Compound & System & Method & Remark & Result \\
\hline
stack of MoS2, WS2 and WS2 (bottom to top) in AbA BaB CbC stacking & sites lettered from the bottom, anions in capitals, strained to a common lattice & LDA & not checked against measurements & lattice parameter 3.127 angstrom; electrostatic potential difference (vacuum above minus vacuum below) 119.6 mV; 2D sheet polarization normal to the plane (positive toward the top) 1.059 pC/m \\
parallel WS$_2$ bilayer whose stacking order changes from AbA BcB to AbA CaC as one layer slides over the other & under a vertical pressure of 8 GPa, sites lettered from the bottom, anions in capitals & optB86b-vdW & not checked against measurements & lattice constant (fixed at the monolayer value) 3.168 angstrom; change in the electrostatic potential offset (upper vacuum plateau minus lower) 292.5 mV; reversible 2D polarisation P$_⊥$ (half the absolute change in perpendicular dipole moment per unit area) 1.295 pC/m; C11 component of the monolayer's 2D stiffness tensor 151.2 N/m; C12 component of the monolayer's 2D stiffness tensor 31.5 N/m \\
antiparallel bilayer SnS$_2$ sliding from AbC AcB to AbC BaC stacking & under a vertical pressure of 1 GPa, sites lettered from the bottom, anions in capitals & rev-vdW-DF2 & not checked against measurements & lattice constant (fixed at the monolayer value) 3.676 angstrom; change in the electrostatic potential offset (upper vacuum plateau minus lower) -60.1 mV; reversible 2D polarisation P$_⊥$ (half the absolute change in perpendicular dipole moment per unit area) 0.266 pC/m; C11 component of the monolayer's 2D stiffness tensor 72.2 N/m; C12 component of the monolayer's 2D stiffness tensor 17.1 N/m \\
5-layer stack of BN in Ab Ca Ab Ca Ac stacking & sites lettered from the bottom, anions in capitals & r2SCAN+rVV10 & - & lattice constant (fixed at the monolayer value) 2.498 angstrom \\
parallel WSe$_2$ bilayer whose stacking order changes from AbA BcB to AbA CaC as one layer slides over the other & at -2% biaxial strain, sites lettered from the bottom, anions in capitals & rev-vdW-DF2 & not checked against measurements & lattice constant (fixed at the monolayer value under this strain) 3.233 angstrom; change in the electrostatic potential offset (upper vacuum plateau minus lower) 89.8 mV; reversible 2D polarisation P$_⊥$ (half the absolute change in perpendicular dipole moment per unit area) 0.397 pC/m; C11 component of the monolayer's 2D stiffness tensor 146.4 N/m; C12 component of the monolayer's 2D stiffness tensor 25.9 N/m \\
5-layer stack of MoS2 in AbA BcB CbC BaB AbA stacking & sites lettered from the bottom, anions in capitals & r2SCAN+rVV10 & - & lattice constant (fixed at the monolayer value) 3.171 angstrom \\
parallel-stacked bilayer H-MoTe$_2$ sliding from AbA BcB to AbA CaC & under a vertical pressure of 2 GPa, sites lettered from the bottom, anions in capitals & optB86b-vdW & not checked against measurements & lattice constant (fixed at the monolayer value) 3.518 angstrom; change in the electrostatic potential offset (upper vacuum plateau minus lower) 167.1 mV; reversible 2D polarisation P$_⊥$ (half the absolute change in perpendicular dipole moment per unit area) 0.740 pC/m; C11 component of the monolayer's 2D stiffness tensor 89.4 N/m; C12 component of the monolayer's 2D stiffness tensor 19.7 N/m \\
3-layer MoSe$_2$ slab with the stacking sequence AbA BcB CaC & sites lettered from the bottom, anions in capitals & r2SCAN+rVV10 & - & lattice constant (fixed at the monolayer value) 3.302 angstrom; electrostatic potential difference (vacuum above minus vacuum below) -98.4 mV; 2D sheet polarization normal to the plane (positive toward the top) -0.871 pC/m \\
antiparallel bilayer of HfS2 on GaS sliding from AbbA BaC to AbbA CbA stacking & sites lettered from the bottom, anions in capitals, strained to a common lattice & r2SCAN+rVV10 & not checked against measurements & lattice parameter 3.600 angstrom; equibiaxial strain in the GaS layer 0.67 %; equibiaxial strain in the HfS$_2$ layer -0.74 %; change in the electrostatic potential offset (upper vacuum plateau minus lower) -20.6 mV; reversible 2D polarisation P$_⊥$ (half the absolute change in perpendicular dipole moment per unit area) 0.091 pC/m; interlayer binding energy (in AbbA CbA stacking) 16.45 meV/Å² \\
antiparallel bilayer HfS$_2$ sliding from AbC AcB to AbC BaC stacking & under a vertical pressure of 1 GPa, sites lettered from the bottom, anions in capitals & LDA & not checked against measurements & lattice constant (fixed at the monolayer value) 3.564 angstrom; change in the electrostatic potential offset (upper vacuum plateau minus lower) -146.1 mV; reversible 2D polarisation P$_⊥$ (half the absolute change in perpendicular dipole moment per unit area) 0.647 pC/m; activation energy for interlayer sliding 15.88 meV per unit cell; energy barrier per unit area for interlayer sliding 1.443 meV Å⁻²; theoretical shear strength for interlayer slip 354 MPa \\
parallel bilayer of ZrS2 on H-MoTe2 sliding from AbA BcA to AbA CaB stacking & sites lettered from the bottom, anions in capitals, strained to a common lattice & r2SCAN+rVV10 & not checked against measurements & lattice parameter 3.602 angstrom; biaxial strain of the H-MoTe2 layer 1.87 %; equibiaxial strain in the ZrS$_2$ layer -2.03 % \\
an antiparallel bilayer of SnSe2 sliding from AbC AcB to AbC BaC stacking & at -2% biaxial strain, sites lettered from the bottom, anions in capitals & LDA & not checked against measurements & lattice constant (fixed at the monolayer value under this strain) 3.696 angstrom; change in the electrostatic potential offset (upper vacuum plateau minus lower) -56.3 mV; reversible 2D polarisation P$_⊥$ (half the absolute change in perpendicular dipole moment per unit area) 0.249 pC/m; activation energy for interlayer sliding 26.00 meV per unit cell; energy barrier per unit area for interlayer sliding 2.198 meV Å⁻²; theoretical shear strength for interlayer slip 526 MPa \\
stack of MoSe2, MoSe2 and WSe2 (bottom to top) in AbA BcB AbA stacking & sites lettered from the bottom, anions in capitals, strained to a common lattice & LDA & not checked against measurements & lattice parameter 3.247 angstrom; electrostatic potential difference (vacuum above minus vacuum below) 43.4 mV; 2D sheet polarization normal to the plane (positive toward the top) 0.384 pC/m \\
4-layer stack of InSe in AbbA CaaC AccA CbbC stacking & sites lettered from the bottom, anions in capitals & optB86b-vdW & not checked against measurements & lattice constant (fixed at the monolayer value) 4.022 angstrom; binding energy per pair of adjacent layers 18.72 meV Å⁻²; electrostatic potential difference (vacuum above minus vacuum below) 0.0 mV; 2D sheet polarization normal to the plane (positive toward the top) 0.000 pC/m \\
bilayer α-In$_2$Se$_3$ (tetrahedral sides facing each other) sliding from AcBbA BcCaB to AcBbA CaAbC stacking & under a vertical pressure of 1 GPa, sites lettered from the bottom, anions in capitals & rev-vdW-DF2 & not checked against measurements; a layer's own planes slip at some shifts, so it may keep its form only by symmetry & lattice constant (fixed at the monolayer value) 4.057 angstrom; change in the electrostatic potential offset (upper vacuum plateau minus lower) 28.7 mV; reversible 2D polarisation P$_⊥$ (half the absolute change in perpendicular dipole moment per unit area) 0.127 pC/m \\
a bilayer of α-In2Se3-type In2S3 (fourfold side up) on α-In2Se3-type In2S3 (fourfold side down) sliding from AbBcA BaCcB to AbBcA CbAaC stacking & sites lettered from the bottom, anions in capitals & LDA & not checked against measurements; a layer's own planes slip at some shifts, so it may keep its form only by symmetry & lattice constant (fixed at the monolayer value) 3.824 angstrom; change in the electrostatic potential offset (upper vacuum plateau minus lower) -35.2 mV; reversible 2D polarisation P$_⊥$ (half the absolute change in perpendicular dipole moment per unit area) 0.156 pC/m; theoretical shear strength for interlayer slip 404 MPa \\
bilayer of WSSe (S-W-Se from the bottom) on MoSSe (Se-Mo-S from the bottom) sliding from AbA BaB to AbA CbC stacking & sites lettered from the bottom, anions in capitals, strained to a common lattice & r2SCAN+rVV10 & not checked against measurements & lattice parameter 3.236 angstrom; biaxial strain of the MoSSe (Se-Mo-S from the bottom) layer 0.02 %; magnitude of the electrostatic potential step across a lone MoSSe layer on this lattice 0.741 V; biaxial strain of the WSSe (S-W-Se from the bottom) layer -0.02 %; magnitude of the electrostatic potential step across a lone WSSe layer on this lattice 0.716 V; change in the electrostatic potential offset (upper vacuum plateau minus lower) 2.3 mV \\
bilayer of H-MoSTe (Te-Mo-S from the bottom) on WSe2 sliding from AbA BcB to AbA CaC stacking & sites lettered from the bottom, anions in capitals, strained to a common lattice & LDA & not checked against measurements & lattice parameter 3.271 angstrom; change in the electrostatic potential offset (upper vacuum plateau minus lower) 91.8 mV; reversible 2D polarisation P$_⊥$ (half the absolute change in perpendicular dipole moment per unit area) 0.406 pC/m; interlayer sliding barrier starting from the AbA CaC configuration 21.53 meV per unit cell; area-normalized sliding barrier from the AbA CaC state 2.323 meV Å⁻²; sliding barrier (out of AbA BcB stacking) 13.57 meV per unit cell \\